DFT results

Crystal & Space group & Theory & E$_f$ [eV atom⁻¹] & experiment \\
\hline
Ga$_3$AlTeSe$_3$ & P3m1 & r²SCAN+D4 & -0.63 & - \\
Ga$_4$As$_2$O$_{11}$ & P2$_1$/c & r2SCAN & -1.66 & - \\
Li$_{14}$Mg$_4$Cd$_2$ZnSi$_7$Te$_{28}$ & I-4 & r2SCAN & -0.70 & - \\
GdAu$_3$O$_6$ & P-3m1 & r2SCAN & -1.11 & - \\
SiO$_2$ (silicon dioxide) & P4$_1$22 & r2SCAN & -3.04 & SiO2 (phase not stated): formation enthalpy -3.147 eV/atom (298.15 K, solid) \\
CaSnN2 & R-3m & r2SCAN & -0.60 & - \\
Mo$_4$Ga$_3$Al$_{17}$ & R32 & r2SCAN & -0.23 & - \\
ZrMoSn & I4/mmm & r2SCAN & -0.26 & - \\